Calculated properties

We ran ωB97M-V/SMD//B3LYP-D4 on the NH3-assisted Ge-Si hydrolysis step in aqueous etching of SiGe (modeled by the GeH(OH)2-SiH3 cluster) (3 further explicit waters, etchant at 1 mol/L, associative path) (remark: this method missed its lab check) and found that its electronic energy of the product complex relative to the isolated reactants is -58.7 kJ mol⁻¹.
When the aqueous cleavage of the Sn-O bond of Sn(CH3)(OH)2-OSn(OH)2CH3 (a cluster model of a tin-oxo resist) by HF2⁻ (3 further explicit waters, etchant at 1 mol/L, a path on which the metal first binds the new group) is calculated with ωB97M-V/SMD//B3LYP-D4 (remark: this method missed its lab check; includes the metal's uptake of water; the metal may hold too few waters; forms with a further bridge, which can be much lower, were left out), the electronic energy of the product complex relative to the isolated reactants is -132.2 kJ mol⁻¹.